Simulation summary

1. α-cristobalite SiO2(101) with 4.9 single silanols per nm², band of the bend of CH bonded to two C and Hf (mixed with the C-C stretch of CH bonded to two C and Hf; the 4th highest in wavenumber of 6 such; 4 modes per cell) at the reacting site before the step O-Hf(C5H5)2Cl* + H2O → O-Hf(C5H5)2(OH)* + HCl (earlier: HfCp2Cl2 binds at O-H and loses Cl as HCl), 1.6 nm² cell: r²SCAN+rVV10 share of the named motion in the band 57 %
2. Ru(0001), with a quarter layer of O in hcp hollows (2×2), band of the rock of CH3 bonded to Si (mixed with the antisymmetric Si-C stretch of CH3 bonded to Si; the 2nd highest in wavenumber of 3 such; 2 modes per cell) at the reacting site after the step SiMe3(NMe2) → SiMe3* + NMe2*, 1.0 nm² cell: r²SCAN+rVV10 (remark: the product may have lower forms) share of the named motion in the band 57 %
3. β-Si₃N₄(0001) functionalized with NH₂ at 6.0/nm² and NH at 6.0/nm², band of the rock of NH2 bonded to Hf and Si (one mode per cell) at the reacting site after the step N-HfCl3* + NH3 → N-HfCl2(NH2)* + HCl (earlier: HfCl4 binds at N-H and loses Cl as HCl), 1.5 nm² cell: r²SCAN+rVV10 (remark: the product may have lower forms; less sure, as it couples to atoms that were held) share of the named motion in the band 25 %
4. (0001)-oriented α-Al₂O₃ with a hydroxylated surface (15.3 bridging OH sites/nm²), band of the antisymmetric deformation of CH3 bonded to N (mixed with the antisymmetric deformation of CH3 bonded to Si; 4 modes per cell) at the reacting site before the step O-H* + O-SiMe2(NMe2)* → (O)2SiMe2* + HNMe2 (earlier: SiMe2(NMe2)2 binds at O-H and loses NMe2 as HNMe2), 1.4 nm² cell: r²SCAN+rVV10 share of the named motion in the band 70 %
5. amorphous HfO₂ with 6.7 OH/nm², band of the Hf-Cl stretch of Cl bonded to Hf (one mode per cell) at the reacting site after the step O-H* + O-HfCl3* → (O)2HfCl2* + HCl (earlier: HfCl4 binds at O-H and loses Cl as HCl), 1.2 nm² cell: r²SCAN+rVV10 (remark: one small patch, and a learned potential made the glass; the product may have lower forms; less sure, as it couples to atoms that were held) share of the named motion in the band 75 %
6. otherwise hydrogen-saturated 2×1 silicon (001) surface, band of the rock of SiH3 bonded to Si (mixed with the motion of the slab's own bonds; Si-Cl stretch of Cl bonded to Si; 2 modes per cell) at the reacting site after the step SiH3Cl(g) → SiH3* + Cl* (at the two atoms of one dimer (bare Si and bare Si)), 2.4 nm² cell: r²SCAN+rVV10 (remark: the product may have lower forms) share of the named motion in the band 59 %